Task: estimate the LAK on r²SCAN geometries result for an O vacancy with one H 2.8 Å away (charge 0; as H on metal; the missing O was bonded to 1 In and 2 Ga; the metals nearest to the vacant site are Ga at 2.1 Å, In at 2.2 Å, Ga at 2.6 Å, In at 2.8 Å and Ga at 3.2 Å) in amorphous In-Ga-O with In:Ga = 1:5 (remark: not checked against measurements; a learned potential made the glass; this form is never the stable one in HSE06).
Answer: standard deviation of the whole ESR pattern from In, Ga and H hyperfine splittings 477.2 mT, standard deviation of the whole ESR pattern from In, Ga and H hyperfine splittings (without the nucleus that adds most) 57.9 mT and participation ratio of the spin (as a share of a cell of about 180 atoms) 0.035

Task: estimate the r2SCAN result for an O vacancy holding one H (charge 0; as H on metal; the missing O was bonded to 1 Ga and 2 Zn; nearest metals Zn at 1.8 Å, Zn at 2.1 Å, Zn at 2.7 Å, Ga at 2.7 Å and Zn at 2.8 Å) in amorphous Ga-Zn-O with Ga:Zn = 1:5 (remark: not checked against measurements; a learned potential made the glass; this form is never the stable one in HSE06).
Answer: standard deviation of the whole ESR pattern from In, Ga and H hyperfine splittings 32.3 mT, standard deviation of the whole ESR pattern from In, Ga and H hyperfine splittings (without the nucleus that adds most) 1.0 mT and participation ratio of the spin (as a share of a cell of about 150 atoms) 0.055

Q: What does HSE06 on r²SCAN geometries give for an O vacancy with one H 2.4 Å away (charge 0; as H on metal; the missing O was bonded to 2 In and 1 Zn; the metals nearest to the vacant site are In at 1.8 Å, Zn at 1.8 Å, In at 2.4 Å, In at 3.1 Å and Zn at 3.7 Å) in amorphous In-Zn-O with In:Zn = 1:2 (remark: not checked against measurements; a learned potential made the glass; this form is never the stable one in HSE06)?
A: The standard deviation of the whole ESR pattern from In, Ga and H hyperfine splittings is 313.2 mT, the standard deviation of the whole ESR pattern from In, Ga and H hyperfine splittings (without the nucleus that adds most) is 7.0 mT and the participation ratio of the spin (as a share of a cell of about 160 atoms) is 0.048.

Q: What does HSE06 on r²SCAN geometries give for an O vacancy holding one H (charge 0; as H on metal; the missing O was bonded to 1 In, 1 Ga and 1 Zn; nearest metals Ga at 1.7 Å, Zn at 2.2 Å, In at 2.3 Å, Ga at 2.8 Å and Ga at 3.3 Å) in reduced-density amorphous InGaZnO4 (ρ = 5.53 g cm⁻³) (remark: not checked against measurements; a learned potential made the glass; it may ionize in a larger cell; this form is never the stable one in HSE06)?
A: The standard deviation of the whole ESR pattern from In, Ga and H hyperfine splittings is 787.2 mT, the standard deviation of the whole ESR pattern from In, Ga and H hyperfine splittings (without the nucleus that adds most) is 34.1 mT and the participation ratio of the spin (as a share of a cell of about 170 atoms) is 0.028.

Task: estimate the HSE06 on r²SCAN geometries result for an O vacancy holding one H (charge 0; as H on metal; the missing O was bonded to 2 Ga and 1 Zn; nearest metals Ga at 1.7 Å, Zn at 1.9 Å, Ga at 2.3 Å, Zn at 3.0 Å and In at 3.4 Å) in a-InGaZnO (In:Ga:Zn = 2:1:2) (remark: not checked against measurements; a learned potential made the glass; it may ionize in a larger cell; this form is never the stable one in HSE06).
Answer: standard deviation of the whole ESR pattern from In, Ga and H hyperfine splittings 127.6 mT, standard deviation of the whole ESR pattern from In, Ga and H hyperfine splittings (without the nucleus that adds most) 30.0 mT and participation ratio of the spin (as a share of a cell of about 160 atoms) 0.027

Task: estimate the LAK on r²SCAN geometries result for an O vacancy holding one H (charge 0; as H on metal; the missing O was bonded to 2 Ga and 2 Zn; nearest metals Ga at 1.8 Å, Ga at 2.0 Å, Zn at 2.1 Å, Zn at 2.7 Å and Zn at 2.8 Å) in amorphous Ga-Zn-O with Ga:Zn = 2:1 (remark: not checked against measurements; a learned potential made the glass; this form is never the stable one in HSE06).
Answer: standard deviation of the whole ESR pattern from In, Ga and H hyperfine splittings 123.5 mT, standard deviation of the whole ESR pattern from In, Ga and H hyperfine splittings (without the nucleus that adds most) 10.3 mT and participation ratio of the spin (as a share of a cell of about 170 atoms) 0.028

Q: What does LAK on r²SCAN geometries give for an O vacancy (charge +1; the missing O was bonded to 4 Zn; nearest metals Zn at 1.8 Å, Zn at 2.1 Å, Zn at 3.1 Å, Zn at 3.2 Å and In at 3.4 Å) in a-InGaZnO (In:Ga:Zn = 1:1:4) (remark: not checked against measurements; a learned potential made the glass; it may ionize in a larger cell; this form is never the stable one in HSE06)?
A: The standard deviation of the whole ESR pattern from In, Ga and H hyperfine splittings is 9.8 mT, the standard deviation of the whole ESR pattern from In, Ga and H hyperfine splittings (without the nucleus that adds most) is 3.8 mT and the participation ratio of the spin (as a share of a cell of about 160 atoms) is 0.058.